Simulation summary

- NH₃ on a C54 TiSi₂(131) surface terminated by both Si and Ti atoms (indexed with a < b < c): optB88-vdW//rev-vdW-DF2 (remark: the same calculation in rev-vdW-DF2 missed its lab check) adsorption energy ΔE_ads (exothermic negative) -1.47 eV
- CH₂CNH adsorbed on the Rh(111) surface: r²SCAN+rVV10//rev-vdW-DF2 (remark: the same calculation in rev-vdW-DF2 missed its lab check; the slab's lower magnetic state isn't used) adsorption energy ΔE_ads (exothermic negative) -2.70 eV, formation energy referenced to gas-phase CH₄, NH₃ and H₂ 2.07 eV
- aniline inhibitor adsorbed on uncovered Ru(0001), undissociated, 0.99 molecules/nm²: r²SCAN+rVV10 (remark: this method missed its lab check) adsorbate binding energy Eb (more negative = stronger binding) -3.46 eV
- SO₂ adsorbed on hydroxylated m-ZrO₂(1̄11), 4.5 bridging OH nm⁻², undissociated, 0.75 molecules/nm²: ωB97M-V//r²SCAN+rVV10 (remark: not checked against measurements; a bond of the surface opens) adsorbate binding energy Eb (more negative = stronger binding) -1.94 eV
- adsorbed SiBr₄ on hydroxylated alpha-Al₂O₃(0001), 15.3 bridging OH/nm², undissociated, 0.73 molecules/nm²: r²SCAN+rVV10 (remark: not checked against measurements) adsorbate binding energy Eb (more negative = stronger binding) -0.51 eV
- aniline adsorbed on hydroxylated monoclinic HfO2(-111), with 2.3 terminal OH, 2.3 bridging OH and 2.3 H2O per nm², undissociated, 0.76 molecules/nm²: RPA@PBEsol//r²SCAN+rVV10 (remark: not checked against measurements) adsorbate binding energy Eb (more negative = stronger binding) -1.17 eV
- HBr adsorbed on the Si-terminated (101̄1) surface of hexagonal MoSi₂: RPBE//rev-vdW-DF2 (remark: the same calculation in rev-vdW-DF2 missed its lab check) adsorption energy ΔE_ads (exothermic negative) 0.04 eV
- ZnEt2 adsorbed on α-cristobalite SiO2(101) with 2.4 OSiMe3 and 2.4 OH per nm², undissociated, 0.61 molecules/nm²: RPBE-D3//r²SCAN+rVV10 (remark: not checked against measurements; distant slab atoms move, so it may depend on the cell's size; one of several forms of this termination) adsorbate binding energy Eb (more negative = stronger binding) -0.74 eV
- H2O2 adsorbed on β-Si3N4(0001) with 6.0 OH and 6.0 NH per nm², coverage 0.67 per nm², intact: ωB97M-V//r²SCAN+rVV10 (remark: not checked against measurements; the surface is metastable, as it has a lower form) adsorbate binding energy Eb (more negative = stronger binding) -0.68 eV
- atomic bromine adsorbed on molybdenum (110) with iodine preadsorbed at 6.2 atoms/nm², lateral cell area: 1.12 nm²: optB88-vdW//rev-vdW-DF2 (remark: the same calculation in rev-vdW-DF2 missed its lab check on clean surfaces) adsorption energy ΔE_ads (exothermic negative) -3.41 eV, change in adsorption energy relative to the clean surface (positive = weaker binding) 0.61 eV
- H₂O adsorbate on NiSi₂(111), Si-terminated: optB88-vdW//rev-vdW-DF2 (remark: the same calculation in rev-vdW-DF2 missed its lab check) adsorption energy ΔE_ads (exothermic negative) -0.25 eV
- Ru(dmbd)(CO)3 adsorbed on Al-terminated RuAl(100) precovered with 14.9 Al per nm², 1.61 nm² cell, dmbd: 2,3-dimethylbutadiene: rev-vdW-DF2 (remark: this method missed its lab check on clean surfaces; an adsorbed state may be short-lived; the layer is metastable) adsorption energy ΔE_ads (exothermic negative) -0.93 eV, change in adsorption energy relative to the clean surface (positive = weaker binding) 0.35 eV
- H₂O on the bare (110) surface of rutile TiO₂, undissociated, 0.87 molecules/nm²: ωB97M-V//r²SCAN+rVV10 (remark: depends on the slab's thickness) adsorbate binding energy Eb (more negative = stronger binding) -1.11 eV
- adsorbed NO on N/Ti-terminated TiN(100): optB88-vdW//rev-vdW-DF2 (remark: the same calculation in rev-vdW-DF2 missed its lab check) adsorption energy ΔE_ads (exothermic negative) -2.00 eV, formation energy referenced to gas-phase NH₃, H₂O and H₂ 2.10 eV
- (3-aminopropyl)triethoxysilane adsorbed on bare Co(0001), coverage 0.68 per nm², intact: rev-vdW-DF2 (remark: the same calculation in r2SCAN+rVV10 missed its lab check; at best metastable, as a reacted form is lower in r2SCAN+rVV10) adsorbate binding energy Eb (more negative = stronger binding) -1.84 eV
- iPrOH adsorbed on 4H-SiC(0001), with one OH on each top Si atom, coverage 1.02 per nm², intact: ωB97M-V//r²SCAN+rVV10 (remark: not checked against measurements; an idealized termination) adsorbate binding energy Eb (more negative = stronger binding) -0.58 eV
- B₂H₆ on an initially clean (110) surface of NiAl, undissociated, 1.08 molecules/nm²: rev-vdW-DF2 (remark: the same calculation in r2SCAN+rVV10 missed its lab check; partly dissociated, with a bond stretched by over 18%; at best metastable, as a reacted form is lower in r2SCAN+rVV10) adsorbate binding energy Eb (more negative = stronger binding) -0.09 eV
- Ir(acac)3 adsorbed on Ir(111) precovered with 1.2 acac per nm², 1.61 nm² cell, acac: acetylacetonate: optB88-vdW//rev-vdW-DF2 (remark: the same calculation in rev-vdW-DF2 missed its lab check on clean surfaces) adsorption energy ΔE_ads (exothermic negative) -1.82 eV, change in adsorption energy relative to the clean surface (positive = weaker binding) 0.40 eV
- SiH₄ on an initially clean (110) surface of GaSb, undissociated, 0.63 molecules/nm²: r²SCAN+rVV10 (remark: this method missed its lab check) adsorbate binding energy Eb (more negative = stronger binding) -0.33 eV
- Co(tmeda)Cl2 adsorbed on Si-terminated CoSi2(111), tmeda: tetramethylethylenediamine: rev-vdW-DF2 (remark: this method missed its lab check; some starts fell apart, so it may be short-lived) adsorption energy ΔE_ads (exothermic negative) -1.97 eV, ΔEf (vs. Co(s), CH₄(g), NH₃(g), HCl(g), H₂(g)) 3.18 eV
- CHF₃ on Si(100)-(2×1) with each dimer atom capped by a single Cl, undissociated, 0.85 molecules/nm²: ωB97M-V//r²SCAN+rVV10 (remark: not checked against measurements) adsorbate binding energy Eb (more negative = stronger binding) -0.19 eV
- dicobalt hexacarbonyl tert-butylacetylene adsorbed on W(110), with half a layer of O in threefold hollows (2×1), undissociated, 0.59 molecules/nm²: vdW-DF2 (remark: not checked against measurements; a bond of the surface opens) adsorbate binding energy Eb (more negative = stronger binding) 0.10 eV
- Al(N(CH₃)₂)F₂ adspecies on the (110) surface of Al/Co-terminated CoAl: rev-vdW-DF2 (remark: this method missed its lab check) adsorption energy ΔE_ads (exothermic negative) -2.23 eV, ΔEf (vs. Al(s), CH₄(g), NH₃(g), HF(g), H₂(g)) -3.22 eV
- AlMe2(OiPr) adsorbed on bare amorphous InGaZnO4, undissociated, 0.86 molecules/nm²: r²SCAN+rVV10 (remark: not checked against measurements; one small patch, and a learned potential made the glass; counts from the monomer, though the vapour can be largely dimers) adsorbate binding energy Eb (more negative = stronger binding) -3.40 eV
- SF₆ on an initially clean (110) surface of InP, undissociated, 0.68 molecules/nm²: r²SCAN+rVV10 (remark: this method missed its lab check; at best metastable, as a reacted form is lower in r2SCAN+rVV10) adsorbate binding energy Eb (more negative = stronger binding) -0.31 eV
- CO₂ on the wurtzite ZnO(101̄0) facet, hydroxylated with 3.0 terminal and 3.0 bridging OH per nm² and carrying 3.0 H₂O per nm², undissociated, 0.75 molecules/nm²: ωB97M-V//r²SCAN+rVV10 (remark: not checked against measurements; at best metastable, as a reacted form is lower in r2SCAN+rVV10) adsorbate binding energy Eb (more negative = stronger binding) -0.35 eV
- MoF₆ adsorbed on freestanding monolayer h-BN, undissociated, 0.74 molecules/nm²: ωB97M-V//r²SCAN+rVV10 (remark: not checked against measurements) adsorbate binding energy Eb (more negative = stronger binding) -0.27 eV
- H2 adsorbed on Al-terminated θ-CuAl2(001) precovered with 15.7 Al per nm², lateral cell area: 1.46 nm²: r²SCAN+rVV10//rev-vdW-DF2 (remark: the same calculation in rev-vdW-DF2 missed its lab check on clean surfaces; a stray imaginary mode, so a lower structure may lie near) adsorption energy ΔE_ads (exothermic negative) -0.04 eV, change in adsorption energy relative to the clean surface (positive = weaker binding) 0.01 eV
- clean p(2×2) Ge(100) with tilted (buckled) surface dimers and adsorbed TiI₄, undissociated, 0.78 molecules/nm²: HSE06-D3//r²SCAN+rVV10 (remark: the same calculation in r2SCAN+rVV10 missed its lab check; the gap nearly closes, so it's sensitive to the cell and method) adsorbate binding energy Eb (more negative = stronger binding) -2.50 eV
- RuCp2 adsorbed on AlN(0001), with NH2 on three in four of the top Al atoms and NH3 on the rest, undissociated, 1.00 molecules/nm²: ωB97M-V//r²SCAN+rVV10 (remark: not checked against measurements; the slab has an unscreened polarization field) adsorbate binding energy Eb (more negative = stronger binding) -0.61 eV
- Ru(EtCp)2 adsorbed on Ru/Si-terminated CsCl-type RuSi(110): optB88-vdW//rev-vdW-DF2 (remark: the same calculation in rev-vdW-DF2 missed its lab check) adsorption energy ΔE_ads (exothermic negative) -1.03 eV, formation energy referenced to solid Ru and gas-phase CH₄ and H₂ 13.08 eV
- H atom adsorbed on bare TiC(100), adsorbate density 0.82 nm^-2: r²SCAN+rVV10 (remark: this method missed its lab check) adsorbate binding energy Eb (more negative = stronger binding) -2.85 eV, adsorption energy using one-half the total energy of free H₂ as the zero -0.52 eV